Simulation summary

trigonal Ge1 S2 Se2 Ti1 in P-3m1, trigonal by r²SCAN+rVV10 => lowest Γ-point phonon frequency excluding acoustic modes (imaginary reported as negative) 22.60 cm^-1
tetragonal Mo1 Ru3 Si2 in P4/mmm, tetragonal by HSE06 => V/N 13 Å3/atom
trigonal Al1 Ge1 P1 in P3m1, trigonal, fixed AlSiP cell by HISS+SOC => computed direct gap Eg,dir 2.260 eV
tetragonal Al2 Hf1 Zn1 in P4/mmm, tetragonal by LDA => density of states within about 0.2 eV of the Fermi energy 0.248 states/eV per atom, ⟨vF⟩ 8.289 10⁵ m/s, unscreened plasma energy averaged over polarisation directions 5.863 eV, in-plane Drude plasma frequency 5.731 eV, ωp ∥ c 6.119 eV, bulk resistivity × MFP, directional mean 13.80 10⁻¹⁶ Ω m²
Ta2Mn3Be in R-3m by OFR2 => V/N 12 Å3/atom
cubic Ca1 Cu4 In1 in F-43m, cubic, under uniaxial strain of -1.5% in the [001] direction by PBEsol => computed band gap 0.0 eV
hexagonal Al2 Ga1 Pt1 Sr2 in P-6m2, hexagonal by MACE-MPA-0 (machine-learned potential) => lowest Γ-point phonon frequency excluding acoustic modes (imaginary reported as negative) 57.90 cm^-1
GeSi5C5Sn in P3m1, +1.6% biaxial strain in the (0001) plane by r2SCAN => density of states within about 0.4 eV of the Fermi energy 0.093 states/eV per atom, half-trace of the in-plane stress tensor (compression negative) 5.380 GPa
rhombohedral ordered Sc0.25In0.5Al0.25N in R-3m, rhombohedral by BLYP (remark: doubtful: it includes the strain energy of another functional's geometry) => E_form -0.6 eV/atom
hexagonal Al1 W1 in P63/mmc, hexagonal by optB88-vdW => density of states within about 0.2 eV of the Fermi energy 0.604 states/eV per atom, ⟨vF⟩ 6.165 10⁵ m/s
hexagonal Al1 Ba1 In1 O4 in P63, hexagonal by r2SCAN => highest Γ-point phonon frequency of the simulation cell 924.2 cm^-1
IrNi4Zn5 in P4/mmm by HSE06 => density of states within about 0.2 eV of the Fermi energy 0.284 states/eV per atom
Ge3BiGaTe6 in R3m by rev-vdW-DF2 (remark: doubtful: it includes the strain energy of another functional's geometry) => E_form -0.1 eV/atom
trigonal Hg6 S5 Se1 in P3m1, trigonal by Stillinger-Weber (force field) => lowest Γ-point phonon frequency excluding acoustic modes (imaginary reported as negative) 25.41 cm^-1
monoclinic Au1 Ba1 O2 in C2/m, monoclinic by HSE06 => computed direct gap Eg,dir 3.046 eV
SnS2 in Pbcn by r2SCAN => lowest Γ-point phonon frequency excluding acoustic modes (imaginary reported as negative) 51.43 cm^-1